rMS-RPBEl predicts that titanium incorporated on the lutetium sublattice (Ti_Lu) in pyrochlore Lu₂Sn₂O₇ (on 1 of 8 sublattice sites) (remark: doubtful: it includes the strain energy of another functional's geometry) has a ΔE_sub of 2.93 eV. DFT-LDA gives the (001) surface of Sc2TiNbGe2 (P-4m2) (14.6 Å film) (remark: doubtful: it includes the strain energy of another functional's geometry) a specific surface energy of 1.11 J m-2. r²SCAN predicts that niobium incorporated on the zirconium sublattice (Nb_Zr) in Y₃Zr₃TaN₈ (R3̄m, #166) (on 1 of 12 sublattice sites) has a lattice parameter a of 6.503 Å, a unit-cell edge length c of 16.53 Å, an average distance from the dopant site to its 6 nearest neighbors of 2.262 Å and a relative change in volume per atom of -0.472 %. r2SCAN+D3(BJ) gives a nanosheet of At₂Br (C2, #5) (3L) a mean nearest-neighbor separation of 2.859 Å, a thickness between the outermost atoms of 10.83 Å and an average interlayer spacing of 3.939 Å. PET-MAD-S 1.6 (machine-learned potential) predicts that Sc₃ZnS (Cmcm, #63) has a modulus of rigidity (Hill average) of 37.29 GPa, a Young's modulus (Voigt–Reuss–Hill average) of 95.10 GPa, a Poisson's ratio (Voigt–Reuss–Hill average) of 0.275, a polycrystalline longitudinal sound velocity of 5.629 km/s, a polycrystalline transverse sound velocity of 3.135 km/s and a θ_D^el of 380.8 K. HSE gives iridium incorporated on the platinum sublattice (Ir_Pt) in SrPt₂GaAl (I4̄m2, #119) (on 1 of 10 sublattice sites) a ΔE_sub of 0.93 eV. EV93 predicts that the VMoN₂(112̄0) surface (P6̄m2, #187) (5.6 Å thick layer) has a density of electronic states g(E) within roughly 0.2 eV on either side of the Fermi level of 0.719 states/eV per atom. GGA-PBEsol predicts that Gd2Si2O7 (C2/m) has a calculated largest eigenvalue gap in the neighborhood of the Fermi level of 3.459 eV and a calculated HOMO-LUMO energy gap ΔE_HL of 3.459 eV. v2-sregTM gives Cu4MoWSe8 (I-4m2) an average electron effective mass of 1.04 m0. HSE predicts that Sc₃Al₃SiN₅ (Cm, #8) (dopants close together) has a calculated largest eigenvalue gap in the neighborhood of the Fermi level of 0.231 eV and a calculated HOMO-LUMO energy gap ΔE_HL of 0.231 eV. MN15-L predicts that tellurium incorporated on the selenium sublattice (Te_Se) (site 1 of 4) in 4Ha-NbSe₂ (4.17% Te doping) has a density of electronic states g(E) within roughly 0.4 eV on either side of the Fermi level of 0.731 states/eV per atom. GGA-PBEsol gives the (010) surface of Ag2AlTe3 (Cc) (19.9 Å film) a density of electronic states g(E) within roughly 0.2 eV on either side of the Fermi level of 0.584 states/eV per atom. r2SCAN+SOC predicts that the Sc₆Au₅Ga(010) surface (Cmmm, #65) (21.4 Å thick layer) (remark: doubtful) has a density of electronic states g(E) within roughly 0.2 eV on either side of the Fermi level of 0.610 states/eV per atom. r²SCAN gives the W₂IrRh(110) surface (P4/mmm, #123) (3.9 Å thick layer) a mean nearest-neighbor separation of 2.568 Å, a distance between the top and bottom atomic planes of the slab of 1.762 Å and a shortest interatomic distance of 2.545 Å. DFT-LDA gives a neutral manganese-site vacancy (V_Mn) in Cr₅MnSi₂ (P4̄m2, #115) (periodic cell with 32 atoms) a density of electronic states g(E) within roughly 0.4 eV on either side of the Fermi level of 0.784 states/eV per atom. r2SCAN+D3(BJ)-ATM gives Mg2LaAu4Zn (R-3m) (remark: doubtful: it includes the strain energy of another functional's geometry) an E_form of -0.60 eV atom⁻¹. r²SCAN predicts that Fe₇Co₅PdNi (P4mm, #99) has a density of electronic states g(E) within roughly 0.4 eV on either side of the Fermi level of 0.635 states/eV per atom, a spin polarisation in the vicinity of the Fermi level of -59.85 %, a modulus of rigidity (Hill average) of 80.90 GPa, a Young's modulus (Voigt–Reuss–Hill average) of 212.6 GPa, a stiffness matrix element C11 of 253.2 GPa and a stiffness matrix element C12 of 150.1 GPa. PET-OMat-S (machine-learned potential) gives Tl substituting for In (next to 2 As and 2 Te) in AgIn3As2Te2 (P-4m2) (1 in 12) a ΔE_sub of 0.68 eV. GGA-PBEsol gives LaY₂Ga₆ (P3̄1m, #162) a density of electronic states g(E) within roughly 0.4 eV on either side of the Fermi level of 0.479 states/eV per atom. PBEsol+DMFT gives Cr₄AgZnTe₂Se₆ (R3m, #160) a maximum long-time d-shell magnetic moment in the paramagnetic phase of 3.326 Bohr magnetons and a max. d-shell μ_inst of 3.528 Bohr magnetons. vdW-DF-cx predicts that the (110) surface of CaMgLa2 (P4mm) (13.0 Å film) has a density of electronic states g(E) within roughly 0.2 eV on either side of the Fermi level of 1.347 states/eV per atom. GGA-PBEsol gives the LaNi₂In(112̄0) surface (P6₃/mmc, #194) (11.0 Å thick layer) a calculated energy gap of 0.00 eV. r2SCAN+SOC predicts that niobium incorporated on the tantalum sublattice (Nb_Ta) in TaNi₃ (P6₃/mmc, #194) (on 1 of 6 sublattice sites) has a ΔE_sub of 0.24 eV. r2SCAN+rVV10 gives the TiNb₄(100) surface (C2/m, #12) (13.4 Å thick layer) (remark: doubtful: it includes the strain energy of another functional's geometry) a specific surface energy of 2.73 J m-2. r2SCAN+rVV10 gives the Ta₂CN(110) surface (Cmc2₁, #36) (8.2 Å thick layer) a specific surface energy of 3.27 J m-2. PET-OMat-S (machine-learned potential) gives CoSbO4 (C2/c) a K_0 of 46 GPa. r²SCAN predicts that the La₂Sc(101̄0) surface (R32, #155) (7.1 Å thick layer) has a density of electronic states g(E) within roughly 0.2 eV on either side of the Fermi level of 1.620 states/eV per atom. PBEsol+DMFT gives the (11-20) surface of PdAuSnBi (P3m1) (8.6 Å film) a maximum long-time d-shell magnetic moment in the paramagnetic phase of 0.016 Bohr magnetons, a max. d-shell μ_inst of 0.699 Bohr magnetons and a ratio of the quasiparticle effective mass to the band mass of 1.005. r2SCAN+SOC gives silicon incorporated on the aluminum sublattice (Si_Al) (site 1 of 4) in Ga₂Al₂NP₃ (Pm, #6) (on 1 of 8 sublattice sites) a ΔE_sub of 1.19 eV. HSE predicts that the La₃ZnIn₂(101) surface (P4/mmm, #123) (10.8 Å thick layer) (remark: doubtful: it includes the strain energy of another functional's geometry) has a specific surface energy of 1.06 J m-2. MACE-MPA-0 (machine-learned potential) gives the RuNi₄Al₅(100) surface (C2/m, #12) (5.9 Å thick layer) a specific surface energy of 1.97 J m-2. DFT-LDA gives substitutional lead (Pb_Mg) in hcp Mg (on 1 of 36 sublattice sites) (remark: doubtful: it includes the strain energy of another functional's geometry) a ΔE_sub of -0.47 eV.